First-principles data

Compound, Symmetry, System, Method, Remark, ⁹¹Zr principal hyperfine coupling constant of smallest magnitude [MHz], A(⁹¹Zr) principal value (middle in magnitude) [MHz], ⁹¹Zr hyperfine interaction tensor eigenvalue of greatest magnitude [MHz]
ordered Hf0.5Zr0.5O2, "Pc, monoclinic", "carbon–magnesium complex (C_O–Mg_Hf), polar orthorhombic phase, Hf and Zr in alternate (001) planes, charge +1, spin 1/2, on the O site with 2 Hf and 1 Zr at a mean 2.11 Å, about C1 symmetry, nucleus: Zr with 7 O at 2.10 to 2.30 Å, 2.98 Å from the atom with the most spin", HSE06, this charge is never the stable one; the isotropic part is numerically unsure by about 3 MHz; the isotropic part lacks core polarization, -18.9, -19.6, -25.3